DFT results

H4 Mo1 N1 Ni1 Se4 (space group P1) was studied in r²SCAN+rVV10, where its energy above the convex hull equals 51 meV per atom, its cohesion energy equals 3.65 eV/atom and its D$_{calc}$ equals 4.36 g/cm³. Ag1 O8 Sc1 Se2 (space group R$\bar{3}$) was studied in r2SCAN, where its hole effective mass in the ab plane equals 2.8 m_e. Within r2SCAN, Al1 As3 Pt7 Sr2 (space group I$\bar{4}$m2) is found to have a product of resistivity and electron mean free path along the least favourable axis of 124 ×10⁻¹⁶ Ω m². I1 O4 P1 Pb2 (space group P2$_{1}$/c) was studied in r2SCAN, where its compression modulus equals 28 GPa. Within r2SCAN, Y2AlSi2 (space group Immm) is found to have an absorption cross section per unit volume of a small sphere in water from 400 to 700 nm of 13 μm²/μm³ and an absorption cross section per unit volume of a small sphere in water from 700 to 1350 nm of 4.7 μm²/μm³. Within r2SCAN, Co2 Pt1 V2 (space group P4/mbm) is found to have a principal EFG component V$_{zz}$ at the V site of 2.13 ×10²¹ V/m², a V quadrupolar asymmetry parameter η$_{Q}$ of 0.89, an unsigned quadrupole coupling constant (QCC) of V of 2.68 MHz, a highest NQR transition frequency for V of 0.526 MHz, a principal EFG component V$_{zz}$ at the Co site of 5.30 ×10²¹ V/m² and a Co quadrupolar asymmetry parameter η$_{Q}$ of 0.32. H4N2SO2 (space group Fdd2) was studied in r²SCAN+rVV10, where its CBM effective mass equals 0.53 m_e. CsZn2MnI8 (space group R-3) was studied in r²SCAN+U+rVV10, where its unsigned quadrupole coupling constant (QCC) of Zn equals 4.06 MHz, its highest NQR transition frequency for Zn equals 1.22 MHz, its principal EFG component V$_{zz}$ at the Mn site equals -0.37 ×10²¹ V/m², its Mn quadrupolar asymmetry parameter η$_{Q}$ equals 0.00, its unsigned quadrupole coupling constant (QCC) of Mn equals 2.92 MHz and its highest NQR transition frequency for Mn equals 0.875 MHz.